Calculated properties

compound	symmetry	system	method	result
Ir2VSn	I4/mmm	(112) surface	r2SCAN	surface formation energy 1.58 J/m^2
Ba7Bi4O	#12	-	r2SCAN+rVV10	net spin moment 0.00 μB per atom